We ran LDA on titanium niobium nitride (Ti3NbN4) (R-3m) and found that its cell length a is 2.974 Å, its unit-cell edge length c is 29.47 Å, its density is 6.456 g/cc, its mean nearest-neighbor separation is 2.098 Å and its separation of the closest pair of atoms is 2.082 Å.

When a (110) surface slab of indium phosphide (InP) (approx. thickness 8 Å, N instead of the outermost P) is calculated with PBEsol, the theoretical smallest direct gap is 0.320 eV.